DFT results

[r2SCAN+rVV10] C8H10Cl2MnN4O2 (space group C2/c): field gradient Vzz (Mn) = -0.74 ×10²¹ V/m², field gradient's asymmetry (Mn) = 0.93, quadrupole coupling size (Mn) = 5.89 MHz, highest NQR line (Mn) = 1.58 MHz, field gradient Vzz (O) = -14.8 ×10²¹ V/m², field gradient's asymmetry (O) = 0.79